DFT results

| Crystal | Symmetry | Theory | Bulk modulus [GPa] |
|---|---|---|---|
| W4BaB4 | C2/m, monoclinic | r²SCAN | 70 |
| HfTi2C2As | P63/mmc | r²SCAN | 201 |
| LiGe2(AsO4)3 | R-3c | r2SCAN+rVV10 | 115 |
| Mo2N3 | P63/mcm | r²SCAN | 318 |
| ordered aeschynite-type WFeYO6 | - | r2SCAN+U | 177 |
| ordered Hf0.8Zr0.2Ni3 | P4/mmm, tetragonal | r²SCAN | 196 |
| In8SeS5Cl6 | Cm, monoclinic | r2SCAN+rVV10 | 26 |
| CuYS2 | Pnma, orthorhombic | r2SCAN+rVV10 | 80 |